When a selenium dopant on a tellurium site (SeTe) (next to 3 W) in hexagonal WMoTe4 in P-6m2 (1 in 16) is calculated with GGA-PBE (remark: doubtful: it includes the strain energy of another functional's geometry), the substitution energy is -0.65 eV.

When an arsenic dopant on a silicon site (AsSi) in orthorhombic PtSi (1 in 16) is calculated with PET-OMAD-S (machine-learned potential), the substitution energy is 1.18 eV.

When a copper dopant on a magnesium site (CuMg) in antifluorite Mg2Ge (1 in 32) is calculated with GGA-PBEsol (remark: doubtful), the substitution energy is 1.10 eV.

When Mg substituting for Al in ScAlO3 in R3c (1 in 8) is calculated with GGA-PBE (remark: doubtful: it includes the strain energy of another functional's geometry), the substitution energy is 3.21 eV.

When a substitutional phosphorus dopant (PC) in a sheet of C (1 in 32) is calculated with PBE+D3(BJ) (remark: doubtful: it includes the strain energy of another functional's geometry), the substitution energy is 3.03 eV.

When an iodine dopant on a tellurium site (ITe) in trigonal Hf2ZrSe5Te in P3m1 (1 in 4) is calculated with SevenNet-0 (machine-learned potential) (remark: doubtful: it includes the strain energy of another functional's geometry), the substitution energy is -0.27 eV.

We ran SevenNet-0 (machine-learned potential) on an antimony dopant on an arsenic site (SbAs) (site 2 of 2) in orthorhombic Al4PAs3 in Amm2 (1 in 12) and found that its substitution energy is 0.83 eV.

We ran GGA-PBEsol on a bromine dopant on a sulfur site (BrS) in O3-type NaCrS2 in R-3m (1 in 14) and found that its substitution energy is 0.82 eV.

We ran GGA-PBE on a boron dopant on a germanium site (BGe) (site 4 of 7) in monoclinic SnGe7Si2 in Cm (1 in 21) (remark: doubtful: it includes the strain energy of another functional's geometry) and found that its substitution energy is 0.99 eV.

When an antimony dopant on a cadmium site (SbCd) (next to 3 Se and 1 Te) in rhombohedral Cd2SeTe in R3m (1 in 14) is calculated with GGA-PBE, the substitution energy is 2.14 eV.

When Ti substituting for Zr (3-fold site) in ZrWN2 in P3 (1 in 9) is calculated with PET-OMat-S+D3(BJ) (machine-learned potential), the substitution energy is 0.06 eV.

When a silver dopant on a magnesium site (AgMg) (site 7 of 7) in orthorhombic Mg14ZnGa in Amm2 (1 in 28) is calculated with PET-OMat-S (machine-learned potential), the substitution energy is -0.40 eV.

We ran DFT-LDA on an indium dopant on a cadmium site (InCd) in rhombohedral MgCdSn2O6 in R3 (1 in 4) (remark: doubtful: it includes the strain energy of another functional's geometry) and found that its substitution energy is -0.22 eV.

When a selenium dopant on an antimony site (SeSb) in rhombohedral K3Au3Sb2 in R-3m (1 in 8) is calculated with GGA-PBE (remark: doubtful), the substitution energy is -0.04 eV.

We ran r²SCAN on Si substituting for As (site 3 of 4) in Ga5As4Sb in Cm (1 in 12) (remark: doubtful: it includes the strain energy of another functional's geometry) and found that its substitution energy is 1.38 eV.

We ran r²SCAN on an indium dopant on a germanium site (InGe) (site 2 of 2) in monoclinic HfZrGe2O8 in C2 (1 in 4) and found that its substitution energy is 2.90 eV.